Simulation summary

BaAu2 (P6/mmm), (20-21) surface / r2SCAN / E_vac − E_F 3.23 eV
α-tungsten monoboride (110) / r2SCAN / E_vac − E_F 4.72 eV